Computed values

rhombohedral BiMg<sub>2</sub>FeO<sub>6</sub> (R3) by r2SCAN+U and HSE06 (remark: signs depend on the cell's orientation) -> piezo constant e11 0.12 C/m2, piezo constant e14 0.02 C/m2, piezo constant e15 -0.38 C/m2, piezo constant e22 -0.24 C/m2, piezo constant e31 0.27 C/m2, piezo constant e33 0.02 C/m2
rhombohedral RbTbSe<sub>2</sub> (R-3m) by r2SCAN+rVV10 -> avg. on-site spring constant k of Rb 37 N/m, avg. on-site spring constant k of Tb 117 N/m, avg. on-site spring constant k of Se 88 N/m
monoclinic AgZnF<sub>4</sub> (P2<sub>1</sub>/c) by r2SCAN -> centroid of the Ag-projected phonon DOS 146 cm⁻¹, centroid of the Zn-projected phonon DOS 184 cm⁻¹, centroid of the F-projected phonon DOS 265 cm⁻¹
rhombohedral CdIn<sub>4</sub>P<sub>4</sub>S (R3m), calculated at 300 K by r2SCAN+rVV10 -> lattice thermal conductivity along the a axis within a single 100 nm grain 9.8 W/m-K, κ<sub>L</sub> ∥ b (within one 100 nm grain) 9.8 W/m-K, lattice thermal conductivity along the c axis within a single 100 nm grain 4.4 W/m-K
monoclinic BaSn<sub>2</sub>O<sub>3</sub> (C2) by r2SCAN -> refractive index n for polarisation along θ = 67° from z, φ = 180° from x 2.215, refractive index for light polarized along the b axis 2.227, refractive index n for polarisation along θ = 23° from z, φ = 0° from x 2.254
BaZnCl4 (Pbcn) by r2SCAN+rVV10 and r2SCAN -> position of the strongest infrared absorption band 177 cm⁻¹, intensity of the strongest infrared line 140 km/mol, total IR intensity 839 km/mol, max. polar LO freq. 319 cm⁻¹
beta′-Gd<sub>2</sub>Mo<sub>3</sub>O<sub>12</sub> by r2SCAN (remark: without LO-TO splitting) -> highest optical phonon frequency at Γ 992 cm⁻¹
Cd(N2H5)2(SO4)2 (P-1), electrons by r2SCAN+SOC -> Seebeck coefficient S at T = 600 K and doping concentration 1e+18 cm⁻³ -565 uV/K, Seebeck coefficient S at T = 600 K and doping concentration 1e+19 cm⁻³ -368 uV/K, Seebeck coefficient S at T = 600 K and doping concentration 1e+20 cm⁻³ -181 uV/K, Seebeck coefficient S at T = 600 K and doping concentration 1e+21 cm⁻³ -51 uV/K
tetragonal MgCoF<sub>4</sub> (I4<sub>1</sub>md) by r2SCAN+U -> upper limit of the phonon spectrum 572 cm⁻¹, highest LO phonon frequency at Γ 572 cm⁻¹, arithmetic mean of the phonon frequencies 297 cm⁻¹, Debye temperature Θ<sub>D</sub> based on the mean phonon frequency ⟨ω⟩ 571 K, max. phononic bandgap width 0 cm⁻¹, zero-point vibrational energy 55.3 meV atom⁻¹
monoclinic Co(IO<sub>3</sub>)<sub>2</sub> (P2<sub>1</sub>) by r2SCAN and HSE06 -> stiffness matrix element C<sub>46</sub> 0.2 GPa
trigonal BaCa<sub>2</sub>Bi<sub>2</sub> (P-3m1), electrons by HSE06+SOC -> Seebeck coefficient S at T = 600 K and doping concentration 1e+18 cm⁻³ -620 uV/K, Seebeck coefficient S at T = 600 K and doping concentration 1e+19 cm⁻³ -423 uV/K, Seebeck coefficient S at T = 600 K and doping concentration 1e+20 cm⁻³ -231 uV/K, Seebeck coefficient S at T = 600 K and doping concentration 1e+21 cm⁻³ -74 uV/K
CoB (Pnma) by r2SCAN -> average linear coefficient of thermal expansion (CTE) at 100 K 2.4 10⁻⁶/K, average linear coefficient of thermal expansion (CTE) at 200 K 5.7 10⁻⁶/K, average linear coefficient of thermal expansion (CTE) at room temperature 7.5 10⁻⁶/K, average linear coefficient of thermal expansion (CTE) at 400 K 8.5 10⁻⁶/K, average linear coefficient of thermal expansion (CTE) at 500 K 9.1 10⁻⁶/K, average linear coefficient of thermal expansion (CTE) at 700 K 9.7 10⁻⁶/K
SrRhGe3 (I4mm) by r2SCAN -> room-temperature resistivity 28.0 uOhm cm
SrTi(PO4)2 (C2/m) by HSE06 -> high-frequency dielectric constant ε<sub>∞</sub> 3.13, refractive index 1.77, linear birefringence 0.076, sub-bandgap reflectance 0.077, α<sub>e</sub> 15.4 Å³ per formula unit
monoclinic LaTa<sub>3</sub>O<sub>9</sub> (P2<sub>1</sub>/m), electrons by HSE06+SOC -> Seebeck coefficient S at T = 900 K and doping concentration 1e+18 cm⁻³ -694 uV/K, Seebeck coefficient S at T = 900 K and doping concentration 1e+19 cm⁻³ -496 uV/K, Seebeck coefficient S at T = 900 K and doping concentration 1e+20 cm⁻³ -302 uV/K, Seebeck coefficient S at T = 900 K and doping concentration 1e+21 cm⁻³ -130 uV/K
KCuZrS3 (Cmcm), at 300 K by r2SCAN -> lattice thermal conductivity along the a axis within a single 100 nm grain 3.3 W/m-K, κ<sub>L</sub> ∥ b (within one 100 nm grain) 0.62 W/m-K, lattice thermal conductivity along the c axis within a single 100 nm grain 2.4 W/m-K
CuIrF6 (P-1), at 300 K by r2SCAN -> median speed of heat-carrying phonons along the highest-κ direction 2.7 km/s, median lifetime of phonons carrying heat along the best-conducting direction 8.4 ps
Ca2BiVO6 (Cmc21) by r2SCAN -> V a-axis RMS displacement at 298 K 0.089 angstrom, rms displacement of V along the b axis at 298 K 0.083 angstrom, rms displacement of V along c at 298 K 0.072 angstrom, O a-axis RMS displacement at 298 K 0.109 angstrom, rms displacement of O along the b axis at 298 K 0.112 angstrom, rms displacement of O along c at 298 K 0.097 angstrom
orthorhombic CsAuTe (Pmma) by r2SCAN+rVV10 -> one-dimensional r.m.s. amplitude of vibration of cesium atoms at 0 K 0.052 angstrom, one-dimensional r.m.s. amplitude of vibration of gold atoms at 0 K 0.044 angstrom, one-dimensional r.m.s. amplitude of vibration of tellurium atoms at 0 K 0.046 angstrom
tetragonal Ga<sub>2</sub>SbP (I-42d), calculated at 300 K by r2SCAN -> 50% thermal conductivity accumulation frequency 49 cm⁻¹, 90% thermal conductivity accumulation frequency 90 cm⁻¹
tetragonal ThAgPO (P4/nmm), calculated at 300 K by r2SCAN (remark: These force constants put the top of the spectrum at 499 cm⁻¹, where frozen waves give 563, so the fit is doubtful) -> lattice contribution to the thermal conductivity 5.8 W/m-K, isotopically pure lattice thermal conductivity 5.9 W/m-K, lattice thermal conductivity including grain-boundary scattering (100 nm grains) 4.5 W/m-K, lattice thermal diffusivity (D<sub>lat</sub>) 2.7 mm²/s, ρc_v 2.14 MJ/(m³ K), heat-capacity-weighted relative anharmonic linewidth (% of phonon frequency) 2.2
monoclinic NaSmCoWO<sub>6</sub> (P2<sub>1</sub>) by r2SCAN+U -> one-dimensional r.m.s. amplitude of vibration of sodium atoms at 298 K 0.118 angstrom, one-dimensional r.m.s. amplitude of vibration of samarium atoms at 298 K 0.069 angstrom, one-dimensional r.m.s. amplitude of vibration of cobalt atoms at 298 K 0.069 angstrom, one-dimensional r.m.s. amplitude of vibration of tungsten atoms at 298 K 0.059 angstrom, one-dimensional r.m.s. amplitude of vibration of oxygen atoms at 298 K 0.083 angstrom
orthorhombic KCeF<sub>4</sub> (Pnma) by r2SCAN+U -> upper limit of the phonon spectrum 418 cm⁻¹, highest LO phonon frequency at Γ 416 cm⁻¹, arithmetic mean of the phonon frequencies 216 cm⁻¹, Debye temperature Θ<sub>D</sub> based on the mean phonon frequency ⟨ω⟩ 414 K, max. phononic bandgap width 0 cm⁻¹, zero-point vibrational energy 40.1 meV atom⁻¹
monoclinic Ag<sub>2</sub>ZnSnTe<sub>3</sub>S (Cm) by r2SCAN+SOC (remark: The undoped crystal's own electrons and holes change the coefficient by 10 μV/K or more up to 10¹⁹ per cm³ at 300 K, up to 10²⁰ at 600 K and up to 10²⁰ at 900 K, and the second set's often at heavier doping and lower temperature too. Those values, of which some even have their sign reversed, hang on the gap, and on giving electrons and holes the same relaxation time. r2SCAN usually makes a gap too narrow. HSE06 gives these bands a gap of 0.39 eV) -> electrical conductivity per relaxation time σ/τ of the undoped material in its most conductive direction at room temperature 0.77 ×10¹⁸ per Ω m s, electrical conductivity per relaxation time σ/τ of the undoped material in its most conductive direction at 600 K 2.9 ×10¹⁸ per Ω m s, electrical conductivity per relaxation time σ/τ of the undoped material in its most conductive direction at 900 K 6.8 ×10¹⁸ per Ω m s, relaxation-time-normalized conductivity at room temperature (undoped, second-highest principal value) 0.33 ×10¹⁸ per Ω m s, relaxation-time-normalized conductivity at 600 K (undoped, second-highest principal value) 1.4 ×10¹⁸ per Ω m s, relaxation-time-normalized conductivity at 900 K (undoped, second-highest principal value) 3.6 ×10¹⁸ per Ω m s